Simulation summary

Sr2PdTeO6 in C2/m / r2SCAN / mean Sr Bader volume: 16.3 Å³ / mean Pd Bader volume: 17.1 Å³ / mean Te Bader volume: 8.7 Å³ / mean O Bader volume: 13.3 Å³
manganese palladium antimonide Mn2Pd5Sb in Pbam / r2SCAN / mean Mn Bader volume: 11.3 Å³ / mean Pd Bader volume: 17.1 Å³ / mean Sb Bader volume: 17.8 Å³
titanium tantalum selenide Ti2TaSe6 in P-31m / r2SCAN+rVV10 / mean Ti Bader volume: 9.6 Å³ / mean Ta Bader volume: 13.2 Å³ / mean Se Bader volume: 27.8 Å³
Ca2CuAl in Amm2 / r2SCAN / mean Ca Bader volume: 17.1 Å³ / mean Cu Bader volume: 37.9 Å³ / mean Al Bader volume: 33.5 Å³
Fe3Ni2Pd2 in Cmmm / r2SCAN / mean Fe Bader volume: 11.1 Å³ / mean Ni Bader volume: 11.7 Å³ / mean Pd Bader volume: 16.4 Å³
FeC6N6H4 in P21/c / r2SCAN+rVV10 / mean Fe Bader volume: 7.8 Å³ / mean C Bader volume: 10.6 Å³ / mean N Bader volume: 22.8 Å³ / mean H Bader volume: 1.9 Å³
C4H6MnO5 in Pna2_1 / r2SCAN+U+rVV10 / mean Mn Bader volume: 10.5 Å³ / mean H Bader volume: 4.8 Å³ / mean C Bader volume: 7.0 Å³ / mean O Bader volume: 16.7 Å³
barium calcium silicide BaCa2Si6 in Immm / r2SCAN / mean Ba Bader volume: 30.3 Å³ / mean Ca Bader volume: 13.4 Å³ / mean Si Bader volume: 25.6 Å³
Ti4Mo2Ge3C3 in C2/c / r2SCAN / mean Ti Bader volume: 9.2 Å³ / mean Mo Bader volume: 13.7 Å³ / mean Ge Bader volume: 19.9 Å³ / mean C Bader volume: 11.6 Å³
Ba2AuSn2 intermetallic in C2/m / r2SCAN / mean Ba Bader volume: 30.5 Å³ / mean Au Bader volume: 33.7 Å³ / mean Sn Bader volume: 39.7 Å³
PtAg2Zn3 intermetallic in Cmmm / r2SCAN / mean Pt Bader volume: 19.9 Å³ / mean Ag Bader volume: 17.4 Å³ / mean Zn Bader volume: 12.0 Å³
MgCoRhSn intermetallic in F-43m / r2SCAN / mean Mg Bader volume: 5.2 Å³ / mean Co Bader volume: 15.3 Å³ / mean Rh Bader volume: 21.6 Å³ / mean Sn Bader volume: 18.4 Å³
Zn2CoTeO6 in C2/c / r2SCAN+U / mean Zn Bader volume: 10.5 Å³ / mean Co Bader volume: 9.3 Å³ / mean Te Bader volume: 8.5 Å³ / mean O Bader volume: 12.7 Å³
beta-Ca2SiO4 in P21/c / r2SCAN / mean Ca Bader volume: 11.7 Å³ / mean Si Bader volume: 2.8 Å³ / mean O Bader volume: 14.9 Å³
C6H15SSb in P31c / r2SCAN+rVV10 / mean C Bader volume: 10.8 Å³ / mean Sb Bader volume: 18.7 Å³ / mean H Bader volume: 6.7 Å³ / mean S Bader volume: 37.7 Å³
La3ZrAs4 in Cmmm / r2SCAN+rVV10 / mean La Bader volume: 22.4 Å³ / mean Zr Bader volume: 16.0 Å³ / mean As Bader volume: 32.4 Å³
MgMoPoO6 in P2_12_12 / r2SCAN+rVV10 / mean Mg Bader volume: 4.9 Å³ / mean Mo Bader volume: 9.9 Å³ / mean Po Bader volume: 16.6 Å³ / mean O Bader volume: 14.4 Å³
strontium nickel ruthenium oxide Sr2NiRuO6 in I4/m / r2SCAN+U / mean Sr Bader volume: 15.5 Å³ / mean Ni Bader volume: 8.1 Å³ / mean Ru Bader volume: 9.1 Å³ / mean O Bader volume: 12.0 Å³
Rb3Ag2NiCl9 in P-3m1 / r2SCAN+U+rVV10 / mean Rb Bader volume: 26.9 Å³ / mean Ag Bader volume: 15.6 Å³ / mean Ni Bader volume: 9.9 Å³ / mean Cl Bader volume: 27.7 Å³
BaAu2GaSn intermetallic in P4/nmm / r2SCAN / mean Ba Bader volume: 26.4 Å³ / mean Au Bader volume: 27.4 Å³ / mean Ga Bader volume: 17.9 Å³ / mean Sn Bader volume: 23.8 Å³
Tm2Au2In intermetallic in P4/mbm / r2SCAN / mean Tm Bader volume: 15.4 Å³ / mean Au Bader volume: 27.1 Å³ / mean In Bader volume: 26.8 Å³
Ba3Sr4Sn4 intermetallic in Immm / r2SCAN / mean Ba Bader volume: 34.9 Å³ / mean Sr Bader volume: 23.9 Å³ / mean Sn Bader volume: 62.2 Å³
platinum gold silicide Pt4Au2Si7 in C2/m / r2SCAN / mean Pt Bader volume: 22.5 Å³ / mean Au Bader volume: 21.2 Å³ / mean Si Bader volume: 11.7 Å³
NaLiAg2Cl4 in Pmn21 / r2SCAN+rVV10 / mean Na Bader volume: 8.9 Å³ / mean Li Bader volume: 4.0 Å³ / mean Ag Bader volume: 18.7 Å³ / mean Cl Bader volume: 27.9 Å³